{"formula": "orthorhombic Pd3CaB", "sg": "Cmcm, No. 63", "xc": "DFT (r2SCAN)", "CIELAB lightness L*": 80, "CIE a*": -4, "CIELAB b*": 5, "chroma C*": 7}
{"formula": "rhombohedral Ir3Mg2P", "sg": "R-3m, No. 166", "xc": "DFT (r2SCAN)", "CIELAB lightness L*": 80, "CIE a*": 3, "CIELAB b*": -2, "chroma C*": 3}
{"formula": "orthorhombic CuPd3Ge2", "sg": "Ibam, No. 72", "xc": "DFT (r2SCAN)", "CIELAB lightness L*": 78, "CIE a*": 4, "CIELAB b*": 4, "chroma C*": 6}
{"formula": "tetragonal RuNbZr2", "sg": "P4/mmm, No. 123", "xc": "DFT (r2SCAN)", "CIELAB lightness L*": 79, "CIE a*": 1, "CIELAB b*": 2, "chroma C*": 2}
{"formula": "orthorhombic Al10Fe2Hf", "sg": "Cmcm, No. 63", "xc": "DFT (r2SCAN)", "CIELAB lightness L*": 80, "CIE a*": 0.00, "CIELAB b*": 0.00, "chroma C*": 0.00}
{"formula": "tetragonal InZnAu4Sr", "sg": "I-4m2, No. 119", "xc": "DFT (r2SCAN)", "CIELAB lightness L*": 86, "CIE a*": -3, "CIELAB b*": 4, "chroma C*": 5}
{"formula": "orthorhombic GaIrGe2", "sg": "Cmcm, No. 63", "xc": "DFT (r2SCAN)", "CIELAB lightness L*": 76, "CIE a*": 1, "CIELAB b*": -2, "chroma C*": 2}
{"formula": "monoclinic Zn6Au5Ir", "sg": "C2/m, No. 12", "xc": "DFT (r2SCAN)", "CIELAB lightness L*": 84, "CIE a*": 3, "CIELAB b*": 7, "chroma C*": 8}
{"formula": "hexagonal AlNbTa2B8", "sg": "P6/mmm, No. 191", "xc": "DFT (r2SCAN)", "CIELAB lightness L*": 79, "CIE a*": 2, "CIELAB b*": 6, "chroma C*": 6}
{"formula": "tetragonal AlRh3Sc4", "sg": "P4/mmm, No. 123", "xc": "DFT (r2SCAN)", "CIELAB lightness L*": 67, "CIE a*": 13, "CIELAB b*": 2, "chroma C*": 13}
{"formula": "rhombohedral Ag2NiMg4", "sg": "R-3m, No. 166", "xc": "DFT (r2SCAN)", "CIELAB lightness L*": 85, "CIE a*": 3, "CIELAB b*": -2, "chroma C*": 3}
{"formula": "tetragonal BiYLa", "sg": "I4/mmm, No. 139", "xc": "r²SCAN+rVV10", "CIELAB lightness L*": 72, "CIE a*": 2, "CIELAB b*": 4, "chroma C*": 4}
{"formula": "orthorhombic Ta2Eu2O7", "sg": "Cmcm, No. 63", "xc": "DFT (r2SCAN)", "CIELAB lightness L*": 41, "CIE a*": 0.00, "CIELAB b*": 0.00, "chroma C*": 0.00}
{"formula": "monoclinic SnIn2Mg8", "sg": "C2/m, No. 12", "xc": "DFT (r2SCAN)", "CIELAB lightness L*": 93, "CIE a*": 0.00, "CIELAB b*": 0.00, "chroma C*": 0.00}
{"formula": "tetragonal W3B2", "sg": "P4/mbm, No. 127", "xc": "DFT (r2SCAN)", "CIELAB lightness L*": 84, "CIE a*": 2, "CIELAB b*": 8, "chroma C*": 9}
{"formula": "rhombohedral La8P3NTe4", "sg": "R-3m, No. 166", "xc": "r²SCAN+rVV10", "CIELAB lightness L*": 58, "CIE a*": -5, "CIELAB b*": -2, "chroma C*": 6}
{"formula": "orthorhombic Ru5Ta6Ti", "sg": "Cmmm, No. 65", "xc": "DFT (r2SCAN)", "CIELAB lightness L*": 80, "CIE a*": 2, "CIELAB b*": 1, "chroma C*": 2}
{"formula": "hexagonal PtScSi", "sg": "P-6m2, No. 187", "xc": "DFT (r2SCAN)", "CIELAB lightness L*": 75, "CIE a*": 1, "CIELAB b*": -1, "chroma C*": 1}
{"formula": "tetragonal Zn5HfY4", "sg": "P4/mmm, No. 123", "xc": "DFT (r2SCAN)", "CIELAB lightness L*": 76, "CIE a*": -1, "CIELAB b*": 0.00, "chroma C*": 1}
{"formula": "TaPt12Sn3", "sg": "P4/mmm", "xc": "DFT (r2SCAN)", "CIELAB lightness L*": 82, "CIE a*": -2, "CIELAB b*": 1, "chroma C*": 3}
{"formula": "tetragonal ZnRh3Y2Si4", "sg": "P-4m2, No. 115", "xc": "DFT (r2SCAN)", "CIELAB lightness L*": 74, "CIE a*": 4, "CIELAB b*": 7, "chroma C*": 8}
{"formula": "cubic SnIrNb6", "sg": "Pm-3, No. 200", "xc": "DFT (r2SCAN)", "CIELAB lightness L*": 84, "CIE a*": -1, "CIELAB b*": 2, "chroma C*": 2}
{"formula": "La4Ru2Zn", "sg": "R-3m", "xc": "DFT (r2SCAN)", "CIELAB lightness L*": 76, "CIE a*": 1, "CIELAB b*": -3, "chroma C*": 3}
{"formula": "Mg8Ag2Sn", "sg": "Imm2", "xc": "DFT (r2SCAN)", "CIELAB lightness L*": 90, "CIE a*": -1, "CIELAB b*": -1, "chroma C*": 1}